DFT results

When KSnP (R3m) is calculated with DFT (LDA), the volume is 27.9 Å³ per atom.
When CdTa2O6 (C2/m) is calculated with DFT-PBEsol, the volume is 13.3 Å³ per atom.